Computed values

## Fe<sub>5</sub>Rh<sub>4</sub>Ir (P4/mmm)
r2SCAN results
reflectivity for light of wavelength 450 nm: 57 %
reflectivity for light of wavelength 550 nm: 53 %
reflectivity for light of wavelength 633 nm: 55 %
reflectivity for light of wavelength 650 nm: 56 %

## YNi<sub>6</sub>Zn<sub>6</sub> (Immm)
r2SCAN results
reflectivity for light of wavelength 450 nm: 53 %
reflectivity for light of wavelength 550 nm: 62 %
reflectivity for light of wavelength 633 nm: 66 %
reflectivity for light of wavelength 650 nm: 66 %

## ordered Ba<sub>0.25</sub>Ca<sub>0.75</sub>Pd<sub>2</sub> (P3m1)
r2SCAN results
reflectivity for light of wavelength 450 nm: 51 %
reflectivity for light of wavelength 550 nm: 52 %
reflectivity for light of wavelength 633 nm: 51 %
reflectivity for light of wavelength 650 nm: 51 %

## La<sub>2</sub>MgPd<sub>2</sub> (P4/mbm)
r2SCAN results
reflectivity for light of wavelength 450 nm: 45 %
reflectivity for light of wavelength 550 nm: 50 %
reflectivity for light of wavelength 633 nm: 55 %
reflectivity for light of wavelength 650 nm: 58 %

## SrMg<sub>2</sub>In<sub>2</sub> (I4/mmm)
r2SCAN results
reflectivity for light of wavelength 450 nm: 44 %
reflectivity for light of wavelength 550 nm: 60 %
reflectivity for light of wavelength 633 nm: 67 %
reflectivity for light of wavelength 650 nm: 67 %

## Zr<sub>4</sub>RuPd (Cmmm)
r2SCAN results
reflectivity for light of wavelength 450 nm: 55 %
reflectivity for light of wavelength 550 nm: 59 %
reflectivity for light of wavelength 633 nm: 60 %
reflectivity for light of wavelength 650 nm: 60 %

## Ni<sub>5</sub>Al<sub>6</sub> (Immm)
r2SCAN results
reflectivity for light of wavelength 450 nm: 40 %
reflectivity for light of wavelength 550 nm: 40 %
reflectivity for light of wavelength 633 nm: 44 %
reflectivity for light of wavelength 650 nm: 47 %

## Th3AuC (Cmcm)
r2SCAN results
reflectivity for light of wavelength 450 nm: 56 %
reflectivity for light of wavelength 550 nm: 59 %
reflectivity for light of wavelength 633 nm: 65 %
reflectivity for light of wavelength 650 nm: 66 %

## Ag3Zn13 (Amm2)
r2SCAN results
reflectivity for light of wavelength 450 nm: 83 %
reflectivity for light of wavelength 550 nm: 87 %
reflectivity for light of wavelength 633 nm: 88 %
reflectivity for light of wavelength 650 nm: 88 %

## RhPt<sub>6</sub>Zn (P4/mmm)
r2SCAN results
reflectivity for light of wavelength 450 nm: 66 %
reflectivity for light of wavelength 550 nm: 71 %
reflectivity for light of wavelength 633 nm: 73 %
reflectivity for light of wavelength 650 nm: 74 %

## Sc<sub>3</sub>Ag<sub>2</sub> (I4/mmm)
r2SCAN results
reflectivity for light of wavelength 450 nm: 40 %
reflectivity for light of wavelength 550 nm: 48 %
reflectivity for light of wavelength 633 nm: 50 %
reflectivity for light of wavelength 650 nm: 49 %

## Sc<sub>5</sub>GeO<sub>5</sub> (C2/m)
r2SCAN results
reflectivity for light of wavelength 450 nm: 26 %
reflectivity for light of wavelength 550 nm: 22 %
reflectivity for light of wavelength 633 nm: 20 %
reflectivity for light of wavelength 650 nm: 19 %